DFT results

The (110) surface of tetragonal Sc5SnBi4 in I4/m (thickness t = 19.8 Å) was studied in DFT-PBEsol, where its electron work function equals 4.44 eV.
Lead substituting for magnesium (site 4 of 4) in monoclinic Ca3Mg7Ag4 in C2/m (1 out of 21) was studied in DFT-r2SCAN, where its substitution energy E_sub equals -0.39 eV.
Pt substituting for Ir in Hf3Ir2CuAl3 in P31m (1 in 6) was studied in DFT-PBEsol, where its density of states within about 0.4 eV of the Fermi energy equals 0.354 states/eV per atom.
Within DFT-r2SCAN, V substituting for Nb in Nb4O5 in P42/nmc (1 in 16) is found to have an a of 6.631 Å, a lattice parameter c of 4.799 Å, an average bond length at the dopant site (5 nearest neighbors) of 2.096 Å and a relative change in mean atomic volume of -1.156 %.
Within MACE-MPA-0 (machine-learned potential), Ti2V2CN3 in R-3m is found to have an average volume per atom of 9.2 Å3/atom.
Within DFT-r2SCAN, triclinic MgZn3Ge2Si2O12 in P1 is found to have a ΔEf of -2.28 eV/atom.
monoclinic Sn4GeS4Se6 in Cm was studied in HSE06+D3(BJ), where its calculated smallest valence-to-conduction band gap at the same k-point equals 1.106 eV and its direction-averaged hole mass mh (harmonic mean) equals 0.480 mₑ.
Within HISS, the (110) surface of tetragonal La3AuZn2 in P4/mmm (thickness t = 5.3 Å) is found to have a density of states within about 0.2 eV of the Fermi energy of 1.150 states/eV per atom.
Within r²SCAN+rVV10, orthorhombic CoTeI in Pmmn is found to have a density of states within about 0.2 eV of the Fermi energy of 0.342 states/eV per atom.
Within DFT-HSE06, the (001) surface of Hf5NbRu6 in Immm (20.3 Å film) is found to have a density of states within about 0.2 eV of the Fermi energy of 0.364 states/eV per atom.
Cadmium substituting for gallium in orthorhombic ordered LaGa0.5Al2.5 in Amm2 (1 out of 4) was studied in DFT-r2SCAN, where its density of states within about 0.4 eV of the Fermi energy equals 0.342 states/eV per atom.
Within DFT-PBEsol, the (101) surface of tetragonal Ti3Nb2Ru5 in P4/mmm (thickness t = 9.0 Å) is found to have an electron work function of 4.02 eV.
Within DFT-r2SCAN, Cl substituting for C in Ta2GaC MAX phase in P63/mmc (1 in 8) is found to have a substitution energy E_sub of 5.03 eV.
Zirconium substituting for hafnium (site 2 of 2) in rhombohedral HfAs in R3m (1 out of 14) was studied in DFT-r2SCAN, where its a equals 3.737 Å, its lattice parameter c equals 19.68 Å, its average bond length at the dopant site (6 nearest neighbors) equals 2.740 Å and its relative change in mean atomic volume equals 0.265 %.
Within BLYP, monoclinic Ti6C3O2 in C2/m is found to have a density of states within about 0.4 eV of the Fermi energy of 0.430 states/eV per atom.
The (10-10) surface of trigonal Sn2NiF6 in P-3 (thickness t = 5.1 Å) was studied in r²SCAN+rVV10 (remark: doubtful: it includes the strain energy of another functional's geometry), where its surface energy γ equals 0.29 J m-2.
Within r²SCAN+rVV10, gold substituting for niobium in fergusonite LuNbO4 in C2/c (1 out of 4) is found to have a substitution energy E_sub of 12.15 eV.
Within HISS, the (010) surface of monoclinic K2PbSSe in P21/m (thickness t = 4.3 Å) is found to have an electron affinity of 1.49 eV.
Within DFT-r2SCAN, the (101) surface of AuAlS2 in P42/m (4.2 Å film) is found to have an electron affinity of 3.92 eV.
The (100) surface of tetragonal Nb8Co in I4/mmm (thickness t = 9.6 Å) was studied in DFT-r2SCAN, where its net magnetization equals 0.25 μ_B/atom.
Within rSCAN, the (111) surface of cubic PdTl2Cl6 in Fm-3m (thickness t = 11.2 Å) is found to have a calculated electronic band gap of 1.58 eV.
zircon-type PrCrO4 was studied in DFT-r2SCAN, where its net magnetization equals 0.50 μ_B/atom.
Magnesium substituting for titanium (next to 4 Co, 1 Ir and 9 Ti) in tetragonal Ti4IrCo in P4/mmm (1 out of 16) was studied in DFT-PBEsol, where its substitution energy E_sub equals 1.47 eV.
The (110) surface of CrFeSi in F-43m (9.4 Å film) was studied in DFT-PBEsol, where its electron work function equals 4.72 eV.